Within PBEsol, a film with its surfaces parallel to the (110) planes of AgIr2Mg3 (slab thickness of about 11 Å, surface indexed in the ordered cell) is found to have a work function φ of 4.41 eV.